Simulation summary

Within PBEsol + dilute-defect thermodynamics, a Re self-interstitial in orthorhombic Al6Re (Cmcm) (Re-Al dumbbell on the Al site, approximately along ⟨-112⟩) (remark: not checked against measurements) is found to have an effective (Arrhenius) formation energy at 300 °C (stoichiometric crystal) of 2.75 eV, an effective (Arrhenius) formation energy at 300 °C (0.2 at.% excess Al) of 3.83 eV and an effective (Arrhenius) formation energy at 300 °C (0.2 at.% excess Re) of 1.20 eV.
Within r2SCAN + dilute-defect thermodynamics, a Ca self-interstitial in cubic Al2Ca (Fd-3m) (in an interstitial hole (non-split), lowest formation energy among the sites found) (remark: not checked against measurements) is found to have an effective (Arrhenius) formation energy at 300 °C (stoichiometric crystal) of 5.18 eV, an effective (Arrhenius) formation energy at 300 °C (0.2 at.% excess Al) of 6.08 eV and an effective (Arrhenius) formation energy at 300 °C (0.2 at.% excess Ca) of 3.85 eV.
Within PBEsol + dilute-defect thermodynamics, a Pt antisite on the Al site in cubic PtAl (P213) (remark: not checked against measurements) is found to have an effective (Arrhenius) formation energy at 300 °C (stoichiometric crystal) of 1.56 eV, an effective (Arrhenius) formation energy at 300 °C (0.2 at.% excess Al) of 3.85 eV and an effective (Arrhenius) formation energy at 300 °C (0.2 at.% excess Pt) of 0.00 eV.